Computed values

When Ca4SiZn3 (space group Pmm2) is calculated with DFT (PBEsol), the shear modulus is 23 GPa and the Young's modulus is 57 GPa.
When AlTh2 (space group I4/mcm) is calculated with r2SCAN meta-GGA, the shear modulus is 28 GPa and the Young's modulus is 74 GPa.
We ran r2SCAN+rVV10 on LiSc3Te4 (space group I4/mmm) and found that its shear modulus is 37 GPa and its Young's modulus is 92 GPa.
When Ta6SnSb (space group Pm-3) is calculated with r2SCAN meta-GGA, the shear modulus is 72 GPa and the Young's modulus is 194 GPa.
When B3W2 (space group Imm2) is calculated with r2SCAN meta-GGA, the shear modulus is 242 GPa and the Young's modulus is 587 GPa.
We ran r2SCAN meta-GGA on ZrNbSn (space group I4/mmm) and found that its shear modulus is 47 GPa and its Young's modulus is 125 GPa.
When Ba2CuO3 (space group Immm) is calculated with r2SCAN+rVV10, the shear modulus is 42 GPa and the Young's modulus is 110 GPa.
We ran r2SCAN meta-GGA on Sr3In2O6 (space group I4/mmm) and found that its shear modulus is 38 GPa and its Young's modulus is 102 GPa.